Computed values

* monoclinic HgAlSeBr (Cm, No. 8): GGA-PBEsol volume 30.6 Å3/atom
* tetragonal LaOs₂Al₂B (P4/mmm, No. 123): r²SCAN ρ0λ along c 26.73 10⁻¹⁶ Ω m²
* Li2Ta2SeS3 (P3m1): PET-OMat-S (machine-learned potential) Voigt–Reuss–Hill shear modulus 50.09 GPa, Hill-averaged Young's modulus 124.3 GPa, elastic modulus C11 169.2 GPa, elastic modulus C12 60.94 GPa, elastic modulus C13 37.99 GPa, elastic modulus C33 122.7 GPa
* rhombohedral LuCoF₆ (R-3, No. 148): TM D(E) averaged from about 0.2 eV below to about 0.2 eV above EF 0.954 states/eV per atom, spin polarization P close to the Fermi level -100 %, largest local spin magnetic moment μ_spin 3.176 μ_B
* monoclinic RhBr₃ (C2/m, No. 12): vdW-DF2 frequency of the lowest Γ-point optical mode (negative values denote imaginary frequencies) 69.14 1/cm
* triclinic Ta₂HfNbC₂ (P-1, No. 2): DFT-LDA (remark: doubtful: it includes the strain energy of another functional's geometry) formation enthalpy -0.62 eV/atom
* NbMo2C (Cmcm): r²SCAN D(E) averaged from about 0.2 eV below to about 0.2 eV above EF 0.570 states/eV per atom
* monoclinic Sn₂HfGeN₄ (Cm, No. 8): HSE calculated band gap 1.84 eV
* Ac2Lu2Te5S (Cm), -2.4% biaxial strain in the (010) plane: r²SCAN volume 31.9 Å3/atom
* half-Heusler VNiSb, P = 2.5 GPa: MACE-MPA-0 (machine-learned potential) (remark: without LO-TO splitting) highest phonon wavenumber at q = 0 (without LO–TO splitting) 216 1/cm
* trigonal CsRbLiInH₆ (P3m1, No. 156), +1.6% biaxial strain parallel to (0001): HISS+SOC calculated band gap 2.92 eV
* tetragonal Ti₃Mo₂Pt (P4/mmm, No. 123), P = 4 GPa: HISS D(E) averaged from about 0.2 eV below to about 0.2 eV above EF 0.797 states/eV per atom